Computed values

Q: What does HSE06 with spin–orbit coupling give for electrons in SnSiO3 (R-3)?
A: The Seebeck coefficient α for a doping density of 1e+18/cm³ at 900 K is -726 uV/K, the Seebeck coefficient α for a doping density of 1e+19/cm³ at 900 K is -527 uV/K, the Seebeck coefficient α for a doping density of 1e+20/cm³ at 900 K is -329 uV/K and the Seebeck coefficient α for a doping density of 1e+21/cm³ at 900 K is -134 uV/K.

Task: estimate the HSE06 with spin–orbit coupling result for SrYCuTe2Se (Cmcm).
Answer: intrinsic thermopower at 600 K -89 uV/K and intrinsic thermopower at 900 K -82 uV/K